compound & symmetry & theory & remark & energy of formation [eV/atom] \\
\hline
CoNiCu$_{3}$Al$_{5}$ & P4mm & DFT-PBEsol & - & -0.40 \\
YZn2Ga2 & P4/nmm & SevenNet-0 (machine-learned potential) & - & -0.45 \\
Ca$_{3}$YHf$_{2}$As$_{6}$ & C2/m & DFT-r2SCAN & - & -1.41 \\
PdAgF4 & C2/m & DFT-PBEsol & - & -1.14 \\
Hf5ZrC3N3 & Amm2 & DFT-PBEsol & - & -1.50 \\
Sr$_{4}$Ti$_{4}$O$_{11}$ & Pmm2 & r2SCAN+D3(BJ)-ATM & doubtful: it includes the strain energy of another functional's geometry & -3.36 \\
ordered Mg$_{0.25}$Hg$_{0.25}$Zn$_{0.5}$Te$_{0.25}$Se$_{0.75}$ & P1 & DFT-HSE06 & - & -0.79 \\
SrMg$_{5}$In$_{2}$ & Immm & DFT-HSE06 & doubtful: it includes the strain energy of another functional's geometry & -0.19 \\
Hf$_{2}$TaRh$_{3}$Zn$_{6}$ & Cmm2 & DFT-PBEsol & - & -0.34 \\
half-Heusler TiNiGe & F$\bar{4}$3m & DFT-r2SCAN & - & -0.75 \\
YMnNiGe$_{2}$ & I$\bar{4}$m2 & DFT-HSE06 & doubtful: it includes the strain energy of another functional's geometry & -0.65 \\
Ti$_{3}$VCo$_{4}$ & P4/mmm & DFT-PBEsol & - & -0.32 \\
HfWTi2O8 & Cmmm & DFT-PBEsol & - & -2.87 \\
Ti$_{3}$WCo$_{2}$ & P4/mmm & SevenNet-0 (machine-learned potential) & - & -0.38 \\
YScTa$_{2}$Ir$_{4}$Sb$_{2}$P$_{2}$ & Pm & DFT-HSE06 & - & -0.94 \\
ordered Sr$_{0.5}$Ca$_{0.5}$Mg$_{2}$Al$_{2}$N$_{4}$ & P1 & DFT-r2SCAN & - & -1.32 \\